According to ωB97M-V/SMD//B3LYP-D4 with 12 explicit outer waters and a learned potential's vibrations, the aqueous conversion of [Sr(NO3)(H2O)8]⁺ (capped square antiprismatic, singlet, ligand bound by 1 O) to [Sr(NO3)(H2O)7]⁺ (capped square antiprismatic, singlet, ligand bound by 2 O) (balanced by liquid water; ligand, in any protonation state: nitrate) (remark: not checked against measurements; unsure by about 10 kJ/mol) has a standard Gibbs energy change (ΔG°, 25 °C) of 2.0 kJ mol⁻¹.
According to LC-ωPBE-D3(BJ)/SMD//B3LYP-D4 with no outer waters, the aqueous conversion of C3H6NO2S⁻ (singlet, protonated at thiol S) to C3H6NO2S⁻ (singlet, protonated at amine N) (ligand, in any protonation state: L-cysteinate) (remark: not checked against measurements) has a standard Gibbs energy change (ΔG°, 25 °C) of 26.1 kJ mol⁻¹.
According to ωB97M-V/SMD//B3LYP-D4 with no outer waters, the aqueous conversion of [Cu(C3H2O4)2(H2O)]²⁻ (square pyramidal, doublet, ligand bound by 4 carboxyl O) to [Cu(C3H2O4)2]²⁻ (square planar, doublet, ligand bound by 4 carboxyl O) (balanced by liquid water; ligand, in any protonation state: malonate) (remark: not checked against measurements) has a standard Gibbs energy change (ΔG°, 25 °C) of 0.6 kJ mol⁻¹.
At the LC-ωPBE-D3(BJ)/SMD//B3LYP-D4 with no outer waters level, the aqueous conversion of [Bi(C2O4)(H2O)6]⁺ (square antiprismatic, singlet, ligand bound by 2 carboxyl O) to [Bi(C2O4)(H2O)4]⁺ (octahedral, singlet, ligand bound by 2 carboxyl O) (balanced by liquid water; ligand, in any protonation state: oxalate) (remark: not checked against measurements) shows a standard Gibbs energy change (ΔG°, 25 °C) of -10.2 kJ mol⁻¹.
At the r2SCAN-D4/SMD//B3LYP-D4 with no outer waters level, the aqueous conversion of [Ni(NO3)(OH)(H2O)4] (octahedral, triplet, ligand bound by 1 O) to [Ni(NO3)(OH)(H2O)3] (octahedral, triplet, ligand bound by 2 O) (balanced by liquid water; ligand, in any protonation state: nitrate) (remark: not checked against measurements) shows a standard Gibbs energy change (ΔG°, 25 °C) of -3.7 kJ mol⁻¹.
At the LC-ωPBE-D3(BJ)/SMD//B3LYP-D4 with no outer waters level, the aqueous conversion of [SbF(OH)2(H2O)] (seesaw, singlet) to [SbF(OH)2(H2O)2] (square pyramidal, singlet) (balanced by liquid water) (remark: not checked against measurements) shows a standard Gibbs energy change (ΔG°, 25 °C) of 12.6 kJ mol⁻¹.
At the ωB97M-V/SMD//B3LYP-D4 with no outer waters level, the aqueous conversion of [VOCl2(H2O)3]⁺ (distorted octahedral, singlet) to [VOCl2(H2O)2]⁺ (square pyramidal, singlet) (balanced by liquid water) (remark: not checked against measurements) shows a standard Gibbs energy change (ΔG°, 25 °C) of 17.2 kJ mol⁻¹.
According to LC-ωPBE-D3(BJ)/SMD//B3LYP-D4 with no outer waters, the aqueous conversion of [Cd(C2H6O7P2)(H2O)4] (octahedral, singlet, ligand bound by 2 phosphoryl O, protonated at alcohol O and phosphoryl O ×2) to [Cd(C2H6O7P2)(H2O)5] (octahedral, singlet, ligand bound by 1 phosphoryl O, protonated at alcohol O and phosphoryl O ×2) (balanced by liquid water; ligand, in any protonation state: 1-hydroxyethane-1,1-diphosphonate) (remark: not checked against measurements) has a standard Gibbs energy change (ΔG°, 25 °C) of 15.8 kJ mol⁻¹.
At the r2SCAN-D4/SMD//B3LYP-D4 with no outer waters level, the aqueous conversion of [Cd(C6H4N3)(H2O)5]⁺ (octahedral, singlet, ligand bound by 1 ring N) to [Cd(C6H4N3)(H2O)4]⁺ (trigonal bipyramidal, singlet, ligand bound by 1 ring N) (balanced by liquid water; ligand, in any protonation state: benzotriazole) (remark: not checked against measurements) shows a standard Gibbs energy change (ΔG°, 25 °C) of 10.7 kJ mol⁻¹.
At the PBE0-D3(BJ)/SMD//B3LYP-D4 with no outer waters level, the formation of trigonal-bipyramidal [Mg(OH)(H2O)4]⁺(aq) from octahedral [Mg(OH)(H2O)5]⁺(aq) (both singlets) (balanced by liquid water) (remark: not checked against measurements) shows a standard Gibbs energy change (ΔG°, 25 °C) of 7.1 kJ mol⁻¹.
According to LC-ωPBE-D3(BJ)/SMD//B3LYP-D4 with no outer waters, the aqueous conversion of [Ti(PO4)(OH)3(H2O)]²⁻ (distorted octahedral, singlet, ligand bound by 2 phosphoryl O) to [TiO(HPO4)(OH)2]²⁻ (square pyramidal, singlet, ligand bound by 2 phosphoryl O, protonated at phosphoryl O) (balanced by liquid water; ligand, in any protonation state: phosphate) (remark: not checked against measurements) has a standard Gibbs energy change (ΔG°, 25 °C) of -7.9 kJ mol⁻¹.
At the ωB97M-V/SMD//B3LYP-D4 with no outer waters level, the aqueous conversion of [In(NH2OH)(OH)(H2O)4]²⁺ (octahedral, singlet, ligand bound by 1 O on N, protonated at amine N) to [In(NH2OH)(OH)(H2O)4]²⁺ (octahedral, singlet, ligand bound by 1 amine N, protonated at O on N) (ligand, in any protonation state: hydroxylamine) (remark: not checked against measurements) shows a standard Gibbs energy change (ΔG°, 25 °C) of 8.7 kJ mol⁻¹.
According to PBE0-D3(BJ)/SMD//B3LYP-D4 with no outer waters, the aqueous conversion of [Al(C4H4O4)(H2O)5]⁺ (octahedral, singlet, ligand bound by 1 carboxyl O) to [Al(C4H5O4)(OH)(H2O)4]⁺ (octahedral, singlet, ligand bound by 1 carboxyl O, protonated at carboxyl O) (balanced by liquid water; ligand, in any protonation state: succinate) (remark: not checked against measurements) has a standard Gibbs energy change (ΔG°, 25 °C) of 6.5 kJ mol⁻¹.
According to PBE0-D3(BJ)/SMD//B3LYP-D4 with no outer waters, the aqueous conversion of [Ce(C3H2O4)(H2O)8]⁺ (tricapped trigonal prismatic, doublet, ligand bound by 1 carboxyl O) to [Ce(C3H2O4)(H2O)5]⁺ (capped trigonal prismatic, doublet, ligand bound by 2 carboxyl O) (balanced by liquid water; ligand, in any protonation state: malonate) (remark: not checked against measurements) has a standard Gibbs energy change (ΔG°, 25 °C) of -13.2 kJ mol⁻¹.
At the LC-ωPBE-D3(BJ)/SMD//B3LYP-D4 with no outer waters level, the transformation of the singlet [GaF3(OH)(H2O)2]⁻ octahedron into the singlet [GaF3(OH)(H2O)]⁻ trigonal bipyramid with water as solvent (balanced by liquid water) (remark: not checked against measurements) shows a standard Gibbs energy change (ΔG°, 25 °C) of -29.3 kJ mol⁻¹.
At the r2SCAN-D4/SMD//B3LYP-D4 with no outer waters level, the aqueous conversion of [Cu(N2H4)(H2O)5]²⁺ (octahedral, doublet, ligand bound by 1 amine N) to [Cu(N2H4)(H2O)3]²⁺ (square planar, doublet, ligand bound by 1 amine N) (balanced by liquid water; ligand, in any protonation state: hydrazine) (remark: not checked against measurements) shows a standard Gibbs energy change (ΔG°, 25 °C) of 21.3 kJ mol⁻¹.
According to ωB97M-V/SMD//B3LYP-D4 with no outer waters, the aqueous conversion of [Ge(H2SiO4)(OH)4]²⁻ (trigonal bipyramidal, singlet, ligand bound by 1 O, protonated at O ×2) to [GeO(H2SiO4)(OH)2]²⁻ (tetrahedral, singlet, ligand bound by 1 O, protonated at O ×2) (balanced by liquid water; ligand, in any protonation state: silicate) (remark: not checked against measurements) has a standard Gibbs energy change (ΔG°, 25 °C) of 10.7 kJ mol⁻¹.
According to LC-ωPBE-D3(BJ)/SMD//B3LYP-D4 with no outer waters, the aqueous conversion of [Co(CH2N5)(OH)(H2O)3] (trigonal bipyramidal, quartet, ligand bound by 1 ring N) to [Co(CH2N5)(OH)(H2O)4] (octahedral, quartet, ligand bound by 1 ring N) (balanced by liquid water; ligand, in any protonation state: 5-aminotetrazolate) (remark: not checked against measurements) has a standard Gibbs energy change (ΔG°, 25 °C) of 12.6 kJ mol⁻¹.
At the PBE0-D3(BJ)/SMD//B3LYP-D4 with no outer waters level, the aqueous conversion of [YF4(H2O)3]⁻ (distorted capped trigonal prismatic, singlet) to [YF4(H2O)2]⁻ (octahedral, singlet) (balanced by liquid water) (remark: not checked against measurements) shows a standard Gibbs energy change (ΔG°, 25 °C) of -19.6 kJ mol⁻¹.
According to PBE0-D3(BJ)/SMD//B3LYP-D4 with no outer waters, the aqueous conversion of [B(C3H3O4)(OH)2(H2O)] (tetrahedral, singlet, ligand bound by 1 carboxyl O, protonated at carboxyl O) to [B(C3H3O4)(OH)2] (trigonal planar, singlet, ligand bound by 1 carboxyl O, protonated at carboxyl O) (balanced by liquid water; ligand, in any protonation state: malonate) (remark: not checked against measurements) has a standard Gibbs energy change (ΔG°, 25 °C) of -12.7 kJ mol⁻¹.
At the ωB97M-V/SMD//B3LYP-D4 with 12 explicit outer waters and a learned potential's vibrations level, the aqueous conversion of [Ce(HO2)(H2O)7]³⁺ (tricapped trigonal prismatic, singlet, ligand bound by 1 O and 1 OH, protonated at coordinated O) to [Ce(HO2)(H2O)8]³⁺ (bicapped square antiprismatic, singlet, ligand bound by 1 O and 1 OH, protonated at coordinated O) (balanced by liquid water; ligand, in any protonation state: peroxide) (remark: not checked against measurements; unsure by about 10 kJ/mol) shows a standard Gibbs energy change (ΔG°, 25 °C) of 13.0 kJ mol⁻¹.
At the ωB97M-V/SMD//B3LYP-D4 with no outer waters level, the aqueous conversion of [Sc(NO3)(H2O)5]²⁺ (pentagonal bipyramidal, singlet, ligand bound by 2 O) to [Sc(NO3)(H2O)6]²⁺ (square antiprismatic, singlet, ligand bound by 2 O) (balanced by liquid water; ligand, in any protonation state: nitrate) (remark: not checked against measurements) shows a standard Gibbs energy change (ΔG°, 25 °C) of 11.7 kJ mol⁻¹.
According to PBE0-D3(BJ)/SMD//B3LYP-D4 with no outer waters, the aqueous conversion of [In(NH2OH)(H2O)5]³⁺ (octahedral, singlet, ligand bound by 1 O on N, protonated at amine N) to [In(NH2OH)(H2O)6]³⁺ (capped octahedral, singlet, ligand bound by 1 O on N, protonated at amine N) (balanced by liquid water; ligand, in any protonation state: hydroxylamine) (remark: not checked against measurements) has a standard Gibbs energy change (ΔG°, 25 °C) of 17.4 kJ mol⁻¹.
At the ωB97M-V/SMD//B3LYP-D4 with no outer waters level, the aqueous conversion of [Co(C2H4NO2)(OH)(H2O)3] (octahedral, quartet, ligand bound by 1 amine N and 1 carboxyl O) to [Co(C2H4NO2)(OH)(H2O)2] (trigonal bipyramidal, quartet, ligand bound by 1 amine N and 1 carboxyl O) (balanced by liquid water; ligand, in any protonation state: glycinate) (remark: not checked against measurements) shows a standard Gibbs energy change (ΔG°, 25 °C) of 0.7 kJ mol⁻¹.
According to ωB97M-V/SMD//B3LYP-D4 with no outer waters, the aqueous conversion of [TiO(H3SiO4)(OH)2]⁻ (tetrahedral, singlet, ligand bound by 1 O, protonated at O ×3) to [Ti(H3SiO4)(OH)4]⁻ (trigonal bipyramidal, singlet, ligand bound by 1 O, protonated at O ×3) (balanced by liquid water; ligand, in any protonation state: silicate) (remark: not checked against measurements) has a standard Gibbs energy change (ΔG°, 25 °C) of 15.6 kJ mol⁻¹.
According to PBE0-D3(BJ)/SMD//B3LYP-D4 with no outer waters, the aqueous conversion of [Al(C6H13NO4)(OH)(H2O)4]²⁺ (octahedral, singlet, ligand bound by 1 carboxyl O, protonated at alcohol O ×2 and amine N) to [Al(C6H12NO4)(H2O)2]²⁺ (octahedral, singlet, ligand bound by 2 alcohol OH, 1 amine N and 1 carboxyl O, protonated at coordinated alcohol O ×2) (balanced by liquid water; ligand, in any protonation state: bicinate) (remark: not checked against measurements) has a standard Gibbs energy change (ΔG°, 25 °C) of -11.4 kJ mol⁻¹.
At the ωB97M-V/SMD//B3LYP-D4 with no outer waters level, the aqueous conversion of [Sr(C5H7O2)(H2O)6]⁺ (dodecahedral, singlet, ligand bound by 2 carbonyl O) to [Sr(C5H7O2)(H2O)7]⁺ (tricapped trigonal prismatic, singlet, ligand bound by 2 carbonyl O) (balanced by liquid water; ligand, in any protonation state: acetylacetonate) (remark: not checked against measurements) shows a standard Gibbs energy change (ΔG°, 25 °C) of 10.2 kJ mol⁻¹.
At the ωB97M-V/SMD//B3LYP-D4 with no outer waters level, the aqueous conversion of [NbOF3(OH)2]²⁻ (octahedral, singlet) to [NbO2F3]²⁻ (trigonal bipyramidal, singlet) (balanced by liquid water) (remark: not checked against measurements) shows a standard Gibbs energy change (ΔG°, 25 °C) of 12.1 kJ mol⁻¹.
According to PBE0-D3(BJ)/SMD//B3LYP-D4 with no outer waters, the aqueous conversion of [Cu(C7H3NO4)(H2O)2] (square pyramidal, doublet, ligand bound by 2 carboxyl O and 1 ring N) to [Cu(C7H3NO4)(H2O)] (square planar, doublet, ligand bound by 2 carboxyl O and 1 ring N) (balanced by liquid water; ligand, in any protonation state: dipicolinate) (remark: not checked against measurements) has a standard Gibbs energy change (ΔG°, 25 °C) of 4.1 kJ mol⁻¹.
According to PBE0-D3(BJ)/SMD//B3LYP-D4 with no outer waters, the aqueous conversion of [In(C10H12N2O8)(H2O)2]⁻ (dodecahedral, singlet, ligand bound by 2 amine N and 4 carboxyl O) to [In(C10H12N2O8)(H2O)]⁻ (pentagonal bipyramidal, singlet, ligand bound by 2 amine N and 4 carboxyl O) (balanced by liquid water; ligand, in any protonation state: ethylenediaminetetraacetate) (remark: not checked against measurements) has a standard Gibbs energy change (ΔG°, 25 °C) of -24.2 kJ mol⁻¹.
According to r2SCAN-D4/SMD//B3LYP-D4 with no outer waters, the aqueous conversion of [WO2(C2H5O2)(OH)(H2O)] (distorted octahedral, singlet, ligand bound by 1 alcohol O and 1 alcohol OH, protonated at coordinated alcohol O) to [WO(C2H4O2)(OH)2(H2O)] (octahedral, singlet, ligand bound by 2 alcohol O) (balanced by liquid water; ligand, in any protonation state: ethylene glycol) (remark: not checked against measurements) has a standard Gibbs energy change (ΔG°, 25 °C) of -1.8 kJ mol⁻¹.
According to LC-ωPBE-D3(BJ)/SMD//B3LYP-D4 with no outer waters, the aqueous conversion of [Mg(C2H3O2)(H2O)5]⁺ (octahedral, singlet, ligand bound by 1 carboxyl O) to [Mg(C2H3O2)(H2O)4]⁺ (octahedral, singlet, ligand bound by 2 carboxyl O) (balanced by liquid water; ligand, in any protonation state: acetate) (remark: not checked against measurements) has a standard Gibbs energy change (ΔG°, 25 °C) of 2.9 kJ mol⁻¹.